{"compound": "gas-phase dissociation Hf(NMe2)2⁺ → Hf(NMe2)⁺ + NMe2", "method": "ωB97M-V//ωB97X-D3(BJ)", "remark": "not checked against measurements", "energy of dissociation at 0 K [eV]": 3.91}
{"compound": "gas-phase fragmentation of the B(CF3)Cl2⁻ anion to BCl2⁻ and neutral CF3", "method": "ωB97M-V//ωB97X-D3(BJ)", "remark": "not checked against measurements", "energy of dissociation at 0 K [eV]": 3.99}
{"compound": "the gas-phase dissociation TaOBr⁻ → TaBr + O⁻", "method": "ωB97M-V//ωB97X-D3(BJ)", "remark": "not checked against measurements; a ground state's spin is unsure", "energy of dissociation at 0 K [eV]": 8.22}
{"compound": "the gas-phase dissociation GeCl3(OEt)⁺ → GeCl3⁺ + OEt", "method": "ωB97M-V//ωB97X-D3(BJ)", "remark": "not checked against measurements; a structure keeps a stray imaginary mode; the ion is at best metastable", "energy of dissociation at 0 K [eV]": 2.01}
{"compound": "anion dissociation (AsClBr2⁻ → AsClBr⁻ + Br, gas phase)", "method": "ωB97M-V//ωB97X-D3(BJ)", "remark": "not checked against measurements; a ground state's spin is unsure", "energy of dissociation at 0 K [eV]": 2.60}
{"compound": "anion dissociation (TeHCl⁻ → TeH⁻ + Cl, gas phase)", "method": "ωB97M-V//ωB97X-D3(BJ)", "remark": "not checked against measurements", "energy of dissociation at 0 K [eV]": 2.20}
{"compound": "the gas-phase dissociation PO(OH)2⁻ → P(OH)2⁻ (as loosely held pieces) + O", "method": "ωB97M-V//ωB97X-D3(BJ)", "remark": "not checked against measurements; a ground state's spin is unsure", "energy of dissociation at 0 K [eV]": 7.28}
{"compound": "the gas-phase dissociation Hf(CH2tBu)Cl3⁺ (rearranged) → Hf(CH2tBu)Cl2 + Cl⁺", "method": "ωB97M-V//ωB97X-D3(BJ)", "remark": "not checked against measurements", "energy of dissociation at 0 K [eV]": 9.58}